Calculated properties

amorphous InGaZnO4 of low density (5.24 g/cm³), In atom (neighbours O at 2.13, 2.13, 2.14, 2.15, 2.34 and 2.35 Å; nearest metal Zn at 2.97 Å; 4.88 Å from the defect) at an O vacancy (charge +1; the missing O was bonded to 2 Ga and 1 Zn; nearest metals Ga at 1.8 Å, Zn at 2.1 Å, Ga at 2.5 Å, In at 3.4 Å and In at 3.7 Å) by HSE06 on r2SCAN geometries (remark: a learned potential made the glass; this form is never the stable one in HSE06) → spin-up minus spin-down s-electron count in the atomic PAW sphere 0.002 electrons, on-site p spin magnetisation within the PAW radius 0.001 electrons, atomic d spin population ρ<sub>d</sub> within the PAW radius 0.000 electrons
IrF<sub>6</sub> + SiH<sub>3</sub>N(CH<sub>3</sub>)<sub>2</sub> → Ir(N(CH<sub>3</sub>)<sub>2</sub>)F<sub>5</sub> + SiH<sub>3</sub>F (ligand exchange, gas phase) by r2SCAN-D4//ωB97X-D3(BJ) (remark: not checked against measurements; spin-contaminated; strong spin-orbit coupling is left out) → enthalpy of reaction at 298 K -226.7 kJ/mol
gas-phase reaction HfI4 + SiH3OSiOSiH3 → Hf(SiI(OSiH3)2)I3, second reactant: a molecular model of a twofold Si, which is a silylene; surface modeled: silica by ωB97M-V//ωB97X-D3(BJ) (remark: not checked against measurements; the new group bends back onto the metal, which a surface may not allow; the bond is only partly broken in the product) → enthalpy of reaction at 298 K -58.2 kJ/mol, free enthalpy of reaction Δ<sub>r</sub>G at 100 °C and 1 bar 11.2 kJ/mol, free enthalpy of reaction Δ<sub>r</sub>G at 200 °C and 1 bar 30.6 kJ/mol, free enthalpy of reaction Δ<sub>r</sub>G at 300 °C and 1 bar 49.9 kJ/mol, free enthalpy of reaction Δ<sub>r</sub>G at 400 °C and 1 bar 69.2 kJ/mol
orthorhombic TiSi<sub>2</sub> (space group Fddd), structure type C54, axis convention c > a > b, shear plane (011), shear direction [01-1], other σ<sub>ij</sub> = 0 by RPBE (remark: the same calculation in r2SCAN missed its lab check; in r2SCAN an instability sets in before the peak) → theoretical shear strength at the first true-stress peak 20.0 GPa
GaAs (space group F-43m) doped with 8.1×10²⁰ cm⁻³ O occupying 3.7% of the As sublattice, periodic neutral impurities, r2SCAN lattice of the undoped host, spin-orbit coupling neglected by r²SCAN (remark: not checked against measurements; its carriers are neither clearly free nor bound) → conduction valley offset ΔE<sub>L</sub> from the band edge (undoped host) 0.410 eV
ion-pair production in the gas phase (e + TaHF<sub>3</sub> → TaF<sub>3</sub>⁺ + H⁻ + e) by CCSD(T)//ωB97X-D3(BJ) (remark: not checked against measurements) → thermochemical onset at 0 K 10.06 eV
monoclinic HfO<sub>2</sub> (space group P2<sub>1</sub>/c), W<sub>Hf</sub>–H<sub>i</sub> center, charge -1, C1 symmetry, atom: the defect's H, with 1 W as neighbours by r²SCAN → largest wavenumber from the one-atom partial Hessian (rest of the lattice frozen) 2193 cm^-1, ν̃_E (intermediate-stiffness axis, all other atoms fixed) 1202 cm^-1, lowest principal Einstein frequency of the atom with the rest of the lattice held fixed 729 cm^-1
*HCOOH → *HCOO + *H on CH<sub>2</sub>CHCH<sub>2</sub>*-precovered Mo(110), 2.7 CH<sub>2</sub>CHCH<sub>2</sub>* nm⁻², simulation cell of 1.12 nm² in the surface plane by rev-vdW-DF2 (remark: not checked against measurements) → ΔE<sub>rxn</sub> (species adsorbed separately) -1.47 eV
wurtzite AlN (space group P6<sub>3</sub>mc), Y<sub>Al</sub>–V<sub>Al</sub> center, total magnetic moment 2 μB for q = -1 and 1 μB for q = -2, metastable configuration at q = -1 by HISS (remark: such values missed their lab check) → relaxation energy in charge state -1, from the equilibrium geometry of charge state -2 0.88 eV, electron–phonon coupling strength (Huang–Rhys factor) in charge state -1, from the geometry of charge state -2 16, effective harmonic phonon energy of the q = -1 potential energy curve in the -1/-2 configuration coordinate diagram 47 meV, relaxation energy in charge state -2, from the equilibrium geometry of charge state -1 0.92 eV, electron–phonon coupling strength (Huang–Rhys factor) in charge state -2, from the geometry of charge state -1 16, effective harmonic phonon energy of the q = -2 potential energy curve in the -1/-2 configuration coordinate diagram 50 meV
first transition state in the aqueous cleavage of the B-O bond of B(OH)2-OSi(OH)3 (a cluster model of borosilicate glass) by acid hydrolysis with H3O⁺, 1 further explicit water, etchant at 1 mol/L, associative path; at this point: B-O forms by B3LYP-D4/C-PCM → B–O(leaving group) distance 1.397 Å, magnitude of the imaginary frequency ν‡ 196 cm^-1, interatomic distance r(B-O) for the developing bond 1.925 Å, angle θ between the incipient bond and the bond to the leaving group (LG) 99 °
gas-phase reaction Sr(NMe2)2 → Sr(NMe2) + NMe2 by a collision-limit estimate on CCSD(T)//PBE0-D3(BJ) (remark: not checked against measurements) → log10 k<sub>∞</sub> (s⁻¹), upper bound, 200 °C -8.7, log10 k<sub>∞</sub> (s⁻¹), upper bound, 300 °C -3.9, log10 k<sub>∞</sub> (s⁻¹), upper bound, 400 °C -0.5
gas-phase reaction Si(CH3)2(N(CH3)2)2 + SiH(OSiH3)3 → Si(CH3)2(N(CH3)2)(Si(OSiH3)3) + HN(CH3)2, second reactant: a molecular model of a hydride; surface modeled: silica by transition-state theory with Eckart tunneling on ωB97M-V//ωB97X-D3(BJ) (remark: not checked against measurements) → log10 rate constant (cm3 molecule-1 s-1, 100 °C, high-P limit) -42.7, log10 rate constant (cm3 molecule-1 s-1, 200 °C, high-P limit) -37.0, log10 rate constant (cm3 molecule-1 s-1, 300 °C, high-P limit) -33.4, log10 rate constant (cm3 molecule-1 s-1, 400 °C, high-P limit) -30.7
CHCHCO* on Ni(111) by rev-vdW-DF2 (remark: this method missed its lab check) → formation energy (gas-phase references: CH<sub>4</sub>, H<sub>2</sub>O, H<sub>2</sub>) 3.63 eV
electron-induced loss of a singly charged chlorine cation from gas-phase SiCl<sub>3</sub>(SH) leaving neutral SiCl<sub>2</sub>(SH) and 2 free electrons by CCSD(T)//ωB97X-D3(BJ) (remark: not checked against measurements) → thermochemical onset at 0 K 17.54 eV
Ti2AlC (space group P63/mmc), Cu migration by the interstitial mechanism by PBEsol on r2SCAN geometries (remark: not checked against measurements) → activation energy for migration within the (001) plane 0.63 eV, upper bound on the migration barrier for three-dimensional diffusion 6.60 eV, formation energy of the highest transition state for Cu migration, referenced to bulk Cu 0.94 eV
gaseous Ru(cod)(CO)2, name: dicarbonyl(1,5-cyclooctadiene)ruthenium by binary-encounter-Bethe (BEB) theory on Hartree-Fock orbitals with an ωB97M-V threshold (remark: not checked against measurements; Hartree-Fock's electronic state may differ from DFT's) → total electron ionization (EI) cross-section maximum 29.6 Å², incident electron energy at maximum ionization cross section 80 eV
Si<sub>3</sub>N<sub>4</sub> capped with SiO<sub>2</sub>, N vacancy (charge -1; 4.6 Å into the amorphous Si3N4 from the interface; nearest its centre are Si at 1.3 Å, Si at 1.6 Å and Si at 1.6 Å) in a stack by PBEsol on HSE06 geometries (remark: atoms' shifts narrowly missed their lab check; one small model of the interface) → initial-state ΔBE(N 1s) due to the defect (single atom, higher ΔBE of 2 site types 2.6 Å from defect center) -0.35 eV, defect-induced N 1s core-level binding-energy shift without final-state effects, for an individual atom 2.7 Å from the defect centre -1.18 eV, initial-state N 1s core-level shift (CLS) in binding energy due to the defect for a single atom at 2.9 Å from its centre (lower in value of 2 inequivalent sites there) -0.76 eV, initial-state contribution to the defect-induced N 1s binding-energy shift ΔE<sub>B</sub>, averaged over 2 atoms 2.9 Å from the defect center (algebraically higher of 2 distinct shifts at that distance) -0.30 eV, defect-induced N 1s core-level binding-energy shift without final-state effects, for an individual atom 3.0 Å from the defect centre -0.51 eV, defect-induced Si 2p core-level binding-energy shift without final-state effects, for an individual atom 3.1 Å from the defect centre -0.55 eV
Ag(111) with 3.5 Cl per nm² on its terrace, etch step *AgCl + *Cl → AgCl2(g) (the Ag is an adatom, and takes Cl from the terrace), 1.15 nm² cell by RPBE//r2SCAN+rVV10 (remark: not checked against measurements; the product is barely a minimum) → activation energy of the reverse reaction, measured from the adsorbed products 0.01 eV
Al on Hf's site in a stack of amorphous HfO<sub>2</sub> between W(110) electrodes with 6.2 more O per nm², in a-HfO<sub>2</sub>, 3.1 Å from the outermost atomic plane of the electrode at interface 1, coordinated by 7 O, 8.8×10¹³ cm⁻² by HSE (remark: one site in one model; includes a wider rearrangement of the stack; a hybrid's energy for a metal is a doubtful reference; not checked against measurements) → E<sub>form</sub> at the electrode's E<sub>F</sub>, chemical potentials from fcc Al and hcp Hf 1.30 eV
aqueous etch step in which water breaks the Ge-O bond of GeF<sub>3</sub>-OSiH<sub>3</sub> (cluster model for SiGe oxide), microsolvated by 3 additional waters, in pure water, associative channel by B3LYP-D4/C-PCM (remark: this method missed its lab check) → Gibbs free energy at 25 °C of the upper point relative to the lower point (points taken from the ωB97M-V barrier) 46.9 kJ/mol
rutile GeO2 (space group P42/mnm), S on O's site by HSE → maximum stable charge state 2 e, lowest charge state that is stable 0.00 e
oxidation of the Si–H bond in the silicon cluster model SiH<sub>2</sub>(SiH<sub>3</sub>)–H by aqueous H<sub>2</sub>O<sub>2</sub>, microsolvated by 3 additional waters, 1 mol/L etchant, concerted oxidation by ωB97M-V/SMD//B3LYP-D4 (remark: this method missed its lab check; the change with temperature is unreliable) → free energy of activation ΔG<sub>act</sub> (80 °C, max. rise from reactants or any prior minimum) 154.3 kJ/mol, log10 of the per-bond transition state theory rate in s⁻¹ at 80 °C in 1 M etchant -10.0
OH-terminated SiO<sub>2</sub>(101) (α-cristobalite, single silanols, 4.9 OH nm⁻²), etch step (*O)2Si(OH)2 + H2O(g) + NH3(g) → (*O)Si(OH)3 + *OH + NH3(g) (H2O breaking the Si-O back bond, with NH3 as the proton's relay; once the site has reacted with 1 H2O), periodic slab with a lateral area of 1.63 nm² by HSE06-D3(BJ)//r2SCAN+rVV10 (remark: not checked against measurements; a better way to the gas may need less) → desorption energy of the gas-phase product 0.74 eV
cassiterite (SnO<sub>2</sub>), Al<sub>Sn</sub>–F<sub>O</sub> center, global-minimum configuration found for each charge state by HSE (remark: not checked against measurements) → relaxation volume in charge state 0 -6.7 Å^3, dE_f/dε for biaxial strain in the (001) plane, tension positive, q = 0 69 meV/%, strain derivative of the defect formation energy under uniaxial tension along [100], charge state 0 14 meV/%
isolated neutral Ni–Lu atom pair, lowest electronic state found, interaction energy divided by the bare nuclear Coulomb repulsion by scalar-relativistic r2SCAN (remark: not checked against measurements) → screening function of the repulsive pair potential at 0.7 Å 0.0168, screening function of the repulsive pair potential at 0.8 Å 0.0106, screening function of the repulsive pair potential at 0.9 Å 0.00679, screening function of the repulsive pair potential at 1 Å 0.00442, screening function of the repulsive pair potential at 1.1 Å 0.00288, screening function of the repulsive pair potential at 1.2 Å 0.00184
gaseous GaMeI⁺, singlet, cation of: iodo(methyl)gallium by ωB97X-D3(BJ) → Ga–C separation 1.912 Å, Ga–I separation 2.345 Å, θ(C–Ga–I) 180 °
4H-SiC (space group P63mc), interstitial Al, 4H polytype, charge +3, no free-carrier scattering, averaged over directions by r2SCAN + T-matrix and Boltzmann transport (remark: this method missed its lab check on dopants that give free carriers; the defect's scattering is probably a little low) → k<sub>L</sub> (300 K, defect conc. 1e17 cm⁻³) 428 W/(m K), phononic thermal conductivity at 300 K with 1 × 10¹⁸ defects per cubic centimeter 423 W/(m K), lattice thermal conductivity κ<sub>l</sub> (300 K, 1e19 defects/cm³) 384 W/(m K), lattice thermal conductivity κ<sub>L</sub> (300 K, 1e20 defects/cm³) 264 W/(m K), lattice part of the thermal conductivity at 300 K with 1 × 10²¹ defects per cm³ 128 W/(m K)
cleavage of the Si–Si bond in the Si cluster model Si(SiH<sub>3</sub>)<sub>2</sub>(OH)-SiH<sub>3</sub> by aqueous F⁻, 6 additional explicit water molecules, 1 M etchant, associative mechanism by r2SCAN-D4/SMD//B3LYP-D4 (remark: this method missed its lab check) → ΔG(separated reactants → reactant complex) at 25 °C 7.9 kJ/mol, Gibbs energy of activation Δ‡G for TS1 measured from the isolated reactants (formation of the Si-F bond, 25 °C) 45.3 kJ/mol, ΔG of the first intermediate (adduct) vs. separated reactants at 25 °C 28.0 kJ/mol, relative Gibbs energy ΔG of INT2 (bond cleaved, incoming group bound to the central atom, 25 °C, separated reactants as zero) 52.1 kJ/mol, Gibbs free energy of the product complex relative to the separated reactants at 25 °C -63.3 kJ/mol
aqueous hydrolysis step [GeF<sub>3</sub>(OH)<sub>2</sub>]⁻ + H<sub>2</sub>O → [GeF<sub>3</sub>(OH)<sub>3</sub>]²⁻ + H⁺ by ωB97M-V/SMD//B3LYP-D4 with 12 explicit outer waters (remark: this method missed its lab check; the method's mean absolute error on like measurements is 1.6 log units) → dissociation constant (pKa, 25 °C) 5.6, standard reaction Gibbs energy at 25 °C 32.0 kJ/mol
subsurface interstitial Cl under the Al/Rh-terminated RhAl(110) surface, 1.3 Cl atoms/nm², most stable site 2.15 to 4.3 Å deep by rev-vdW-DF2 → Δr<sub>max</sub> (host atoms) 0.81 Å, energy penalty for host lattice deformation 4.55 eV
Ta(C<sub>2</sub>H<sub>4</sub>)Br<sub>4</sub>* dissociation to TaBr<sub>4</sub>* + C<sub>2</sub>H<sub>4</sub>* on Al<sub>3</sub>Ta(110)-Al by harmonic transition-state theory on RPBE//rev-vdW-DF2 → log10(k<sub>f</sub>/s⁻¹) at 200 °C 7.6, log10(k<sub>f</sub>/s⁻¹) at 300 °C 8.6, log10(k<sub>f</sub>/s⁻¹) at 400 °C 9.4, log10(k<sub>rev</sub>/s⁻¹) at 300 °C, per site at unit coverages 1.2
the gas-phase reaction Ni(dmamp)2 + HF → NiF(dmamp) + Hdmamp, dmamp: 1-dimethylamino-2-methyl-2-propoxo by r2SCAN-D4//PBE0-D3(BJ) (remark: not checked against measurements; the saddle lies below the separated products; a ground state's spin is unsure; the program warned about an electronic state; the reactants first form a complex; the products need a change of spin; the barrier from the reactants' complex may be much higher) → one-step enthalpic barrier at 298 K, measured from the isolated reactants -27.1 kJ/mol